Simulation summary

We ran r2SCAN on HfCuGe [P63mc] (on the lattice of HfCuSn) and found that its mean nearest-neighbor separation is 2.683 Å and its avg. NN distance at the Ge site (10 neighbors) is 2.874 Å.
We ran r2SCAN on NiAs-type PtSn [P63/mmc] (under biaxial strain of +1.5% in the (0001) plane, other dimensions fixed) and found that its mean nearest-neighbor separation is 2.761 Å, its minimum first-shell coordination distance d_min of Pt is 2.739 Å and its maximum first-shell bond length around platinum is 2.784 Å.
When AlAs2Ga4P3 [R3m] (keeping the In4AlP3As2 lattice) is calculated with r2SCAN, the mean nearest-neighbor separation is 2.532 Å and the avg. NN distance at the Ga site (4 neighbors) is 2.562 Å.
We ran r2SCAN on Cu2O2Sr [I41/amd] (+2% strain along [001], no Poisson relaxation) and found that its mean nearest-neighbor separation is 1.984 Å, its minimum first-shell coordination distance d_min of Cu is 1.851 Å and its maximum first-shell bond length around copper is 1.851 Å.
We ran r2SCAN on MoNbSiTi [P4mm] (keeping the TiNbMoGa lattice) and found that its mean nearest-neighbor separation is 2.749 Å and its avg. NN distance at the Si site (14 neighbors) is 2.936 Å.
We ran r2SCAN on α-diplatinum silicide (sheared by +5.4% between the [110] and [001] axes) and found that its mean nearest-neighbor separation is 2.434 Å, its minimum first-shell coordination distance d_min of Pt is 2.434 Å and its maximum first-shell bond length around platinum is 2.984 Å.
We ran r2SCAN on MoPt3 [Pmmn] (+1.6% biaxial strain in the (100) plane, other dimensions held) and found that its mean nearest-neighbor separation is 2.749 Å, its minimum first-shell coordination distance d_min of Pt is 2.739 Å and its maximum first-shell bond length around platinum is 2.904 Å.
We ran r2SCAN+D3(BJ) on MoS3Se5W3 [P3m1] (under biaxial strain of +2% in the (0001) plane, other dimensions fixed) and found that its mean nearest-neighbor separation is 2.482 Å, its minimum first-shell coordination distance d_min of Se is 2.527 Å and its maximum first-shell bond length around selenium is 2.539 Å.